HSE06 + transition-state theory with a kT/h prefactor predicts that a Ge DB (Si3≡Ge•) near the relaxed-Si0.75Ge0.25(001)/SiO2 interface (0.5 Å into the Si0.75Ge0.25 from interface 2, total charge +1, reaction: Ge-H + H on an anion → bare Ge + H2) (remark: one path at one site in one model; may include a change elsewhere in the stack; this method missed its lab check) has a log10 of the zero-point-corrected forward rate per second (at 125 °C) of 6.4, a log10 of the zero-point-corrected forward rate per second (at 400 °C) of 9.3, a log10 of the zero-point-corrected reverse rate per second (at 125 °C) of 9.6 and a log10 of the zero-point-corrected reverse rate per second (at 400 °C) of 11.2.
RPBE + transition-state theory with a kT/h prefactor gives an O vacancy near the interface of SiO2 on the polar faces of GaN (1.1 Å into the amorphous SiO2 from interface 2, the N face, (000-1), of GaN against SiO2, total charge 0, reaction: Si-Si + H2O → Si-OH + H-Si) (remark: one path at one site in one model; an end point may not be fully relaxed; not checked against measurements) a log10 of the zero-point-corrected forward rate per second (at 125 °C) of -11.8 and a log10 of the zero-point-corrected forward rate per second (at 400 °C) of -1.5.
r2SCAN+rVV10 + transition-state theory with a kT/h prefactor predicts that a non-defective O atom near the interface of amorphous Al2O3 on SnO(001) (2.7 Å into the amorphous Al2O3 from interface 1, total charge +1, reaction: O-H → H on another O, sought towards the channel's middle) (remark: one path at one site in one model; not checked against measurements) has a log10 of the zero-point-corrected forward rate per second (at 125 °C) of 5.4, a log10 of the zero-point-corrected forward rate per second (at 400 °C) of 8.7, a log10 of the zero-point-corrected reverse rate per second (at 125 °C) of -12.5 and a log10 of the zero-point-corrected reverse rate per second (at 400 °C) of -1.9.
r2SCAN+rVV10 + transition-state theory with a kT/h prefactor predicts that V_O near the orthorhombic HfO2(100)/amorphous SiO2 interface (5.0 Å into the amorphous SiO2 from interface 1, total charge 0, reaction: Si-Si + H2 → Si-H + H-Si) (remark: one path at one site in one model; may include a change elsewhere in the stack; not checked against measurements) has a log10 of the zero-point-corrected forward rate per second (at 125 °C) of -13.2, a log10 of the zero-point-corrected forward rate per second (at 400 °C) of -2.3, a log10 of the zero-point-corrected reverse rate per second (at 125 °C) of -21.7 and a log10 of the zero-point-corrected reverse rate per second (at 400 °C) of -7.4.
r2SCAN+rVV10 + transition-state theory with a kT/h prefactor predicts that an ordinary Al–O bond near the interface between the Al2O3 film and the In0.5Ga0.5As(110) surface (1.8 Å into the amorphous Al2O3 from interface 1, the upper (110) face of In0.5Ga0.5As against Al2O3, total charge 0, reaction: Al-O + H2 → Al-H + H-O) (remark: one path at one site in one model; may include a change elsewhere in the stack; not checked against measurements) has a log10 of the zero-point-corrected forward rate per second (at 125 °C) of 1.8 and a log10 of the zero-point-corrected forward rate per second (at 400 °C) of 6.6.
RPBE + transition-state theory with a kT/h prefactor predicts that a regular Si-O bond near the interface of Al2O3 on Si(001) (0.0 Å into the Si from interface 1, the upper (001) face of Si against Al2O3, total charge 0, reaction: Si-O + HF → Si-F + H-O) (remark: one path at one site in one model; not checked against measurements) has a log10 of the zero-point-corrected forward rate per second (at 125 °C) of -14.0, a log10 of the zero-point-corrected forward rate per second (at 400 °C) of -2.8, a log10 of the zero-point-corrected reverse rate per second (at 125 °C) of 3.4 and a log10 of the zero-point-corrected reverse rate per second (at 400 °C) of 7.5.
HSE06 + transition-state theory with a kT/h prefactor predicts that model 3 of an O vacancy near the interface of SiO2 on polar 4H-SiC faces (0.6 Å into the amorphous SiO2 from interface 2, the C face, (000-1), of 4H-SiC against SiO2, total charge 0, reaction: Si-C + HF → Si-F + H-C) (remark: one path at one site in one model; an end point may not be fully relaxed; may include a change elsewhere in the stack; not checked against measurements) has a log10 of the zero-point-corrected forward rate per second (at 125 °C) of -18.1, a log10 of the zero-point-corrected forward rate per second (at 400 °C) of -5.2, a log10 of the zero-point-corrected reverse rate per second (at 125 °C) of -27.5 and a log10 of the zero-point-corrected reverse rate per second (at 400 °C) of -10.8.
HISS + transition-state theory with a kT/h prefactor gives an N vacancy near the interface of Al0.25Ga0.75N strained in-plane to the GaN(0001) lattice (6.0 Å into the Al0.25Ga0.75N from interface 1, the Ga face, (0001), of GaN against Al0.25Ga0.75N, total charge +2, reaction: H in the N vacancy → the vacancy + H on a nearby anion) (remark: one path at one site in one model; not checked against measurements) a log10 of the zero-point-corrected forward rate per second (at 125 °C) of -19.0, a log10 of the zero-point-corrected forward rate per second (at 400 °C) of -5.8, a log10 of the zero-point-corrected reverse rate per second (at 125 °C) of 2.6 and a log10 of the zero-point-corrected reverse rate per second (at 400 °C) of 7.0.
RPBE + transition-state theory with a kT/h prefactor gives an O vacancy near the interface of Al2SiO5 on GaN(0001) (1.1 Å into the amorphous Al2SiO5 from interface 2, the N face, (000-1), of GaN against Al2SiO5, total charge 0, reaction: among the atoms of the O vacancy + H2, a step that breaks Al-Si and H-H and forms Al-H, Al-H, Al-H, O-Si and Si-H) (remark: one path at one site in one model; a more direct path may be much lower; not checked against measurements) a log10 of the zero-point-corrected forward rate per second (at 125 °C) of -9.2, a log10 of the zero-point-corrected forward rate per second (at 400 °C) of 0.1, a log10 of the zero-point-corrected reverse rate per second (at 125 °C) of -9.1 and a log10 of the zero-point-corrected reverse rate per second (at 400 °C) of 0.1.
LC-ωPBE + transition-state theory with a kT/h prefactor gives a Ge dangling bond backed by two Si and one Ge near the interface of SiO2 on relaxed Si0.5Ge0.5(001) (1.4 Å into the Si0.5Ge0.5 from interface 1, total charge 0, reaction: Ge• + H2O → Ge-OH + H) (remark: one path at one site in one model; the released atom ends up bonded, not free; not checked against measurements) a log10 of the zero-point-corrected forward rate per second (at 125 °C) of -6.1, a log10 of the zero-point-corrected forward rate per second (at 400 °C) of 1.9, a log10 of the zero-point-corrected reverse rate per second (at 125 °C) of 1.3 and a log10 of the zero-point-corrected reverse rate per second (at 400 °C) of 6.3.
HSE06 + transition-state theory with a kT/h prefactor predicts that a near-interface O vacancy in a-SiO2/β-Ga2O3(-201) (5.1 Å into the amorphous SiO2 from interface 1, total charge 0, reaction: Si-Si + H2O → Si-OH + H-Si) (remark: one path at one site in one model; an end point may not be fully relaxed; not checked against measurements) has a log10 of the zero-point-corrected forward rate per second (at 125 °C) of -1.1, a log10 of the zero-point-corrected forward rate per second (at 400 °C) of 4.8, a log10 of the zero-point-corrected reverse rate per second (at 125 °C) of -18.5 and a log10 of the zero-point-corrected reverse rate per second (at 400 °C) of -5.5.
r2SCAN + transition-state theory with a kT/h prefactor predicts that model-3 Si dangling bond (back-bonds: 2 Si, 1 O) near SiO2 on Si(001) (0.7 Å into the Si from interface 2, total charge -1, reaction: Si-H + H in a bond of the channel → bare Si + H2) (remark: one path at one site in one model; the bonds that change differ from those named; more than one step, with one saddle converged; the same calculation in HSE06 missed its lab check) has a log10 of the zero-point-corrected forward rate per second (at 125 °C) of 2.0 and a log10 of the zero-point-corrected forward rate per second (at 400 °C) of 6.7.
HISS + transition-state theory with a kT/h prefactor gives a near-interface Si-O bond in HfO2/SiO2 on Si0.75Ge0.25(001) strained to the Si lattice (1.7 Å into the amorphous SiO2 from interface 1, the upper (001) face of Si0.75Ge0.25 against SiO2, total charge 0, reaction: among the atoms of Si-O + H2, a step that breaks Hf-H and H-H and forms O-H and Si-H) (remark: one path at one site in one model; a more direct path may be much lower; not checked against measurements) a log10 of the zero-point-corrected forward rate per second (at 125 °C) of -26.5, a log10 of the zero-point-corrected forward rate per second (at 400 °C) of -10.2, a log10 of the zero-point-corrected reverse rate per second (at 125 °C) of 1.0 and a log10 of the zero-point-corrected reverse rate per second (at 400 °C) of 6.1.
HSE06 + transition-state theory with a kT/h prefactor gives an O vacancy near the interface of GeO2 on Ge(001) (1.9 Å into the amorphous GeO2 from interface 1, total charge +1, reaction: Ge-H-Ge → Ge-Ge + H on a nearby anion) (remark: one path at one site in one model; not checked against measurements) a log10 of the zero-point-corrected forward rate per second (at 125 °C) of -6.3 and a log10 of the zero-point-corrected forward rate per second (at 400 °C) of 1.8.
HSE06 + transition-state theory with a kT/h prefactor predicts that a Ge dangling bond backed by two Si and one Ge near the interface of SiO2 on relaxed Si0.25Ge0.75(001) (0.9 Å into the Si0.25Ge0.75 from interface 1, total charge 0, reaction: Ge-H → bare Ge + H on a nearby anion) (remark: one path at one site in one model; this method missed its lab check) has a log10 of the zero-point-corrected forward rate per second (at 125 °C) of -12.9 and a log10 of the zero-point-corrected forward rate per second (at 400 °C) of -2.1.
RPBE + transition-state theory with a kT/h prefactor gives the Si_2O≡Si• center near the interface in model 2 of HfO2/SiO2 on Si(001) (0.5 Å into the Si from interface 1, the upper (001) face of Si against SiO2, total charge 0, reaction: Si• + HCl → Si-Cl + H) (remark: one path at one site in one model; not checked against measurements) a log10 of the zero-point-corrected forward rate per second (at 125 °C) of 8.7, a log10 of the zero-point-corrected forward rate per second (at 400 °C) of 10.7, a log10 of the zero-point-corrected reverse rate per second (at 125 °C) of 9.1 and a log10 of the zero-point-corrected reverse rate per second (at 400 °C) of 10.9.